Calculated properties

NaPuWO4(SO4) in I-4 / r2SCAN shifted to the HSE06 gap / refractive index perpendicular to the c axis at 589 nm 1.85 / index of refraction for c-polarized light (589 nm) 1.87
Fe4Pt15Cu in No. 123 / r²SCAN / average QTAIM atomic volume of Fe 9.5 Å³ / average QTAIM atomic volume of Pt 16.3 Å³ / average QTAIM atomic volume of Cu 10.1 Å³